Calculated properties

interstitial O2 in amorphous In-Zn-O (In:Zn = 5:1) (site bordering a void, geometry at charge 0: spin-triplet O2, both O atoms without metal bonds) was studied in DD-PBE0 (remark: a learned potential made the glass; not checked against measurements, and a related check on crystals missed; one site in one model), where its effective correlation energy U_eff equals 0.11 eV.

Within HSE06 hybrid DFT, the complex formed by carbon-site fluorine and a carbon vacancy in 4H-SiC (4H polytype, charge 0, spin 1/2, on the quasi-cubic site of C and the quasi-cubic site of C, about C1 symmetry, nucleus: Si with 3 C at 1.83 to 1.86 Å, with the most spin) (remark: the isotropic part lacks core polarization) is found to have a ²⁹Si Fermi contact term of -312 MHz and an A_dip(²⁹Si) (A∥ = A_iso + 2A_dip) of -61.1 MHz.

HF + SiF2(GeH3)2 → SiF3(GeH3) + GeH4 (in water) (pure water as a continuum only, non-dissociated solutes at 1 mol/L) was studied in ωB97M-V/C-PCM//B3LYP-D4 (remark: checked against only a few measurements), where its Gibbs free energy of reaction at 25 °C equals -141.5 kJ/mol.

Within DFT (PBEsol), polar o-Hf0.5Zr0.5O2 with 6.25% of the cations replaced by Ga and 1.56% of the O sites left vacant as compensation (epitaxial constraint: polar phase (111), biaxial strain 0%, orientation of lowest energy for this phase, 1 SQS, Hf15Zr15Ga2O63) (remark: not checked against measurements) is found to have a ΔE relative to the polar Pca2_1 film of 0.0 meV per formula unit.

Within CCSD(T)//ωB97X-D3(BJ), the vapor-phase elimination of atomic Cl from WFCl2 to give WFCl (remark: not checked against measurements; includes a large, rough spin-orbit shift; a ground state's spin is unsure) is found to have a D_0 of 4.15 eV.

Within CCSD(T)//PBE0-D3(BJ), the gas-phase reaction BH2(NEt2) → BH2(NHEt) + C2H4 (remark: not checked against measurements) is found to have a H_TS − H_reactants at 298 K, single step of 366.6 kJ/mol.

Within a collision-limit estimate on ωB97M-V//PBE0-D3(BJ), the gas-phase reaction Sn(tfac)2 → Sn(tfac) + tfac (tfac: trifluoroacetylacetonato) (remark: not checked against measurements) is found to have an upper-limit estimate of log10(k_∞ / s⁻¹) at T = 200 °C of -19.4, an upper-limit estimate of log10(k_∞ / s⁻¹) at T = 300 °C of -12.3 and an upper-limit estimate of log10(k_∞ / s⁻¹) at T = 400 °C of -7.2.

Within transition-state theory on HSE06-D3(BJ)//r²SCAN+rVV10, MoO2Br2 adsorbed on a-HfO2 (6.7 OH/nm²) (1.19 nm² supercell, gas pressure 10 Pa) (remark: not checked against measurements; one patch of a glass that a learned potential made) is found to have a log10 of the equilibrium fractional coverage by the intact molecule at 250 °C, ignoring reactions of 0.0.

The reaction Si-O + CH3OH → Si-OCH3 + H-O of one molecule with one Si-O bond in amorphous SiO2 (at one 1.63 Å bond picked as typical, with the attacked Si bonded to 4 O, and the leaving O to 2 Si at an angle of 126° to the bond) was studied in r²SCAN+rVV10 (remark: a learned potential made the glass; the highest of 2 saddles), where its zero-point correction to E_TS, with the free gas and the empty glass as reference equals -0.01 eV.

Within r2SCAN meta-GGA, N at the Cu(111)/TiN(111) coincidence interface with Ti-terminated TiN (substitution at the most open Cu site, coverage one solute per 0.66 nm², 4 and 3 surface cells matched, relative rotation 30°, TiN strained -2.4% and -2.4%) (remark: not checked against measurements; an idealized interface, with no sites tried inside the TiN; the solute relaxes over 1 Å off that site) is found to have a solute segregation energy, referenced to an interstitial site in bulk Cu (negative values favour segregation) of -2.44 eV.

Within r2SCAN meta-GGA, an O vacancy holding two H (charge +2) in amorphous In-Ga-Zn oxide (In:Ga:Zn = 3:1:2) (remark: not checked against measurements; a learned potential made the glass; without the cell's charged background, about 0.2 eV higher per unit of positive charge; with the core hole its sign may differ; some sites include a lasting rearrangement of the glass) is found to have a site-averaged initial-state chemical shift of the O 1s binding energy (mean for O up to 4 Å from the defect, OH groups excluded, relative to their own defect-free values, 5 defect sites) of 0.12 eV, an initial-state chemical shift of the O 1s binding energy (average for O up to 4 Å from the defect, OH groups excluded, relative to their own defect-free values, lower end of the range over 5 sites) of -0.05 eV and an initial-state ΔE_B(O 1s) (mean for non-hydroxyl O within 4 Å of the defect, referenced to the same atoms in the defect-free cell, highest of 5 sites) of 0.19 eV.

a Ge DB (back bonds: 2 Ge, 1 O) + H near the SiO2/Ge(001) interface (z = 0.6 Å into Ge, with z = 0 at interface 1) was studied in HISS (remark: one site in one model; a lower structure may be missing; not checked against measurements), where its energy change on passivation, with atoms exchanged with H2 molecules and the Fermi level at the centre of the germanium band gap (negative if energy is released) equals -0.83 eV.

Within optB88-vdW//rev-vdW-DF2, NH2 on NH/Ir(211) at a precoverage of 9.1 NH/nm² (cell cross-section 1.09 nm^2) (remark: the same calculation in rev-vdW-DF2 missed its lab check on clean surfaces; the layer rearranges into a higher form than its reference, and a lower one may exist) is found to have an E_form using NH3 gas and H2 gas as references of -0.15 eV and a weakening of adsorption relative to the clean surface (positive if weaker) of 1.14 eV.

Cl substituting for Si at the coincidence interface of C54 TiSi2(001) with Ti-terminated TiN(111) (substituting for Si 3.3 Å from the interface plane, one solute atom per 1.38 nm², matched at 7:19 surface cells, rotated by 4.2°, TiN strained by -3.1% and -3.6%, with a the shortest axis and c the longest) was studied in r2SCAN meta-GGA (remark: not checked against measurements; an idealized interface, with no sites tried inside the TiN; may not be fully relaxed; the host has moments that may be an artifact; the interface was relaxed in a higher electronic state), where its ΔE_seg from a substitutional site in bulk TiSi2 (negative = attractive) equals -0.90 eV.

The reaction GeH2(g) + Cl* → GeH2Cl* (insertion in a surface bond) at a surface Ge atom next to Ge on Cl-covered Si(001)-2×1 (2.36 nm² cell) was studied in rev-vdW-DF2//r²SCAN+rVV10 (remark: not checked against measurements), where its E_ads before reaction (negative = bound) equals -0.51 eV and its E_rxn (product vs. separated reactants) equals -2.04 eV.

Within ωB97M-V/C-PCM//B3LYP-D4, H3PO4-induced splitting of Ga(OH)2(H2O)-AsH2 (GaAs model cluster) at its Ga–As bond under aqueous conditions (explicit solvation by 2 further H2O, 1 mol dm⁻³ etchant, mechanism in which the metal first coordinates the new ligand) (remark: this method missed its lab check; the metal has fewer neighbors than in many solids, so may react far more easily than its film; the metal may hold too few waters; ωB97M-V's barriers on metals are below measured ones) is found to have a largest free energy barrier at 25 °C measured from the reactants or any preceding minimum of 89.8 kJ/mol and a log10 k (Eyring, per bond, k in s⁻¹, 25 °C, 1 M etchant) of -2.9.